Calculated properties

* Ru substitution for Si at the (110) TB in MnP-type NiSi, on a Si site at a distance of 3.3 Å from the grain boundary plane, 1 solute atom per 0.68 nm² of boundary: r²SCAN (remark: not checked against measurements) ΔE$_{seg}$ from a substitutional site in bulk NiSi (negative = attractive) -0.42 eV